Calculations on cubic lithium hexafluorophosphate (LiPF$_6$) (Fm$\bar{3}$m) with HSE06 yield a calculated band gap of 10.10 eV.
With HSE06, we obtain for monoclinic ordered NbAs$_{0.5}$P$_{0.5}$ (Cm) a calculated band gap of 0.00 eV.
With r2SCAN, we obtain for orthorhombic Au$_4$CuGa (Cmmm) a calculated band gap of 0.00 eV.
Calculations on VHf2S3Se3 (P3m1) (on the lattice of VPt2S3Se3) with TASK yield a calculated band gap of 0.00 eV.
With LDA, we obtain for monoclinic ordered Mg$_{0.5}$Hg$_{0.5}$S$_{0.5}$Se$_{0.25}$Te$_{0.25}$ (Cm) (remark: doubtful: the gap is so narrow that the bands may be crossed or inverted) a calculated band gap of 0.05 eV.
With HSE06, we obtain for monoclinic TiSn$_2$Se$_6$ (C2/m) a calculated band gap of 0.46 eV.
Calculations on tetragonal TiW$_2$Pt$_2$Al$_3$ (P4mm) with HSE06 yield a calculated band gap of 0.00 eV.
Calculations on tetragonal ordered Mg$_{0.4}$Zn$_{0.6}$O (I$\bar{4}$m2) with MS2 yield a calculated band gap of 1.44 eV. Measurements on Mg0.4Zn0.6O (alloy, wurtzite, P63mc) find an optical gap of 4.35 eV (film, 298 K, approximate, excitonic absorption edge, barrier layers, optical transmittance).
With HSE06, we obtain for hexagonal dizirconium silicide (Zr$_2$Si) (P$\bar{6}$2m) a calculated band gap of 0.00 eV. When Zr2Si (tetragonal, I4/mcm) is measured, the band gap is 0 eV (metallic, no gap).
Calculations on tetragonal AgCu$_2$I$_4$ (P$\bar{4}$2m) (-2.4% equibiaxial strain in (001)) with GFN1-xTB (tight binding) yield a calculated band gap of 0.00 eV.
With HSE06, we obtain for Zr3Pd2Zn (P4mm) a calculated band gap of 0.00 eV.
With LDA, we obtain for trigonal Cs$_2$AgRhCl$_6$ (P$\bar{3}$m1) (+1% equibiaxial strain in (10$\bar{1}$0)) a calculated band gap of 1.23 eV.